formula; symmetry; method; result
Fr3Mn2Br8; R-3m; r²SCAN; average on-site plus induced spin moment μ_s per Mn 4.49 μB
CoTa4S8; P6_3/mmc; r²SCAN; average volume per atom 17.8 A^3/atom
Ti8FeNi3; P4/mmm; r²SCAN; "Ti 3d PDOS per atom integrated over occupied states 3.0; occupied Ti 3d band centre relative to E_F -1.56 eV; Fe 3d PDOS per atom integrated over occupied states 7.0; occupied Fe 3d band centre relative to E_F -1.80 eV; Ni 3d PDOS per atom integrated over occupied states 8.8; occupied Ni 3d band centre relative to E_F -2.51 eV"
Zn4P6N12Se; I-43m; GW (G₀W₀@r²SCAN); "theoretical lowest direct bandgap 6.41 eV; quasiparticle residue at the top of the valence band 0.80; Z_CBM 0.83; theoretical SOC-corrected band gap 6.25 eV; theoretical minimum direct band gap with spin-orbit coupling 6.39 eV"